Compound	Case	Functional	Remark	kt2 (electromechanical coupling) [%]
Zn-Ti co-doped wurtzite AlN with 16.7% Zn and 16.7% Ti on the cation sites	(0001) layer biaxially strained by 0%, one Al₃₂Zn₈Ti₈N₄₈ quasirandom cell, no configurational averaging	r2SCAN+rVV10	this method missed its lab check	7.4
wurtzite AlN carrying Ca on the cation sublattice at 8.33% site occupancy and O on the anion sublattice at 8.33% site occupancy	unstressed, disorder represented by a single Al₄₄Ca₄N₄₄O₄ quasirandom cell	DFT (PBEsol)	the same calculation in r2SCAN+rVV10 missed its lab check	10.1